## Ca2LaTaO6 (space group R3)
r2SCAN meta-GGA results
magnetization M: 0.00 μB/atom

## ULi₄O₅ (space group I4/m)
r2SCAN meta-GGA results
magnetization M: 0.00 μB/atom

## MgGe₈Te₂ (space group P-3m1)
r²SCAN+rVV10 results
magnetization M: 0.00 μB/atom

## Co₃FeMn₄ (space group Immm)
r2SCAN meta-GGA results
magnetization M: 0.00 μB/atom

## magnesium selenide (MgSe) (space group P4₂/mnm)
r2SCAN meta-GGA results
magnetization M: 0.00 μB/atom

## Na2Mg4TiF14 (space group C2/m)
r2SCAN meta-GGA results
magnetization M: 0.00 μB/atom

## Ta3W2AuSb (space group I4/mmm)
r2SCAN meta-GGA results
magnetization M: 0.00 μB/atom

## Ti₁₅NiBi₁₅SbO₅₆ (space group C2)
r2SCAN meta-GGA results
magnetization M: 0.00 μB/atom

## SnNi₄Sc (space group F-43m)
r2SCAN meta-GGA results
magnetization M: 0.00 μB/atom

## Ti₂LiSiO₂ (space group P6₃/mmc)
r2SCAN meta-GGA results
magnetization M: 0.00 μB/atom

## Al₂Ti₆Ge₄C₃ (space group C2/c)
r2SCAN meta-GGA results
magnetization M: 0.00 μB/atom

## Mn₄Ti₄Si₇ (space group I4/mmm)
r2SCAN meta-GGA results
magnetization M: 0.00 μB/atom

## Si15C17 (space group P-42m)
r2SCAN meta-GGA results
magnetization M: 0.00 μB/atom

## V₁₅BaF₄₈ (space group P-1)
r²SCAN+U results
remark: the magnetic order is undecided
magnetization M: 0.45 μB/atom

## NaTbMgZr2B5 (space group R-3m)
r²SCAN+rVV10 results
remark: 4f moments left out
magnetization M: 0.00 μB/atom

## Y2MgTe4 (space group Pnma)
r²SCAN+rVV10 results
magnetization M: 0.00 μB/atom